{"formula": "paraelectric LiNbO3(11-26) slab", "xc": "DFT-r2SCAN", "remark": "perhaps lowered by a distortion", "γ_surf [J m⁻²]": 1.06}
{"formula": "LiSi2N3", "sg": "Cmc21", "xc": "DFT-r2SCAN", "shear modulus G [GPa]": 132, "elastic modulus [GPa]": 314}
{"formula": "TaNbO3F3", "sg": "Cc", "xc": "DFT-r2SCAN", "enthalpy of formation [eV/atom]": -3.19}
{"formula": "AgInTe2", "sg": "Pna21", "case": "temperature: 900, bands: hse06, carriers: holes, doping: 19", "xc": "derived from AMSET without the carriers' screening of phonons (r2SCAN's bands fitted to HSE06's, with spin-orbit coupling), and from the phonons' Boltzmann equation (r2SCAN+rVV10)", "peak p-type ZT at 900 K with the lattice thermal conductivity scaled from 300 K": 1.79}
{"formula": "Ag2MgSiTe4", "sg": "I-4", "xc": "r2SCAN+rVV10", "incompressibility [GPa]": 46}
{"formula": "Ba2AuBi", "sg": "Fm-3m", "xc": "strained cells' stresses (r2SCAN+rVV10)", "longitudinal modulus used as AMSET input [GPa]": 58}
{"formula": "Cu2ZnSiSe4", "sg": "I-4", "xc": "DFT-r2SCAN", "cell volume per atom [A^3/atom]": 21.1}
{"formula": "Hf2AlN MAX phase", "case": "spin-orbit: if heavy", "xc": "Ziman's formula (on r2SCAN's electron-phonon coupling, with PBEsol's spin-orbit correction)", "r2SCAN phonon-limited temperature coefficient of resistivity α at 300 K with any correction for spin-orbit coupling [% per K]": 0.400}
{"formula": "BiGeAsO6", "sg": "P312", "case": "(0001) surface", "xc": "DFT-r2SCAN", "γ_surf [J m⁻²]": 0.83}
{"formula": "KUS3", "sg": "I4/mcm", "xc": "DFT-r2SCAN", "incompressibility [GPa]": 49}
{"formula": "ZnGeAs2", "sg": "Pna21", "xc": "DFT-HSE06", "calculated E_g^dir [eV]": 1.05, "mass density [g/cm3]": 5.24, "E_compound − E_competing phases [meV atom⁻¹]": 10, "experiment": "ZnGeAs2 (I-42d): band gap 1.15 eV, density 5.26 g/cm³ (298 K, pycnometry)"}
{"formula": "KNaLaAg(BO3)2", "sg": "P21/c", "xc": "DFT-r2SCAN", "incompressibility [GPa]": 63}
{"formula": "Sc3TiRh4AsTe3", "sg": "I222", "xc": "r2SCAN+rVV10", "magnetic moment per atom [μB per atom]": 0.00}
{"formula": "CuBe4O5", "sg": "C2", "xc": "HSE06, on the structure from r2SCAN+U", "optical dielectric constant": 3.54}
{"formula": "Tl6Ti2O7", "sg": "C2/m", "xc": "r2SCAN+rVV10", "shear modulus G [GPa]": 12, "elastic modulus [GPa]": 31}
{"formula": "rocksalt ZrN", "sg": "Fm-3m", "xc": "r2SCAN+rVV10", "width of the transparency window above the lowest plasmon [eV]": 0.32, "bandwidth of hyperbolic dispersion [eV]": 0.00, "CIELAB chroma": 8, "lightness L*": 97, "colour coordinate a*": -2, "CIE b*": 8}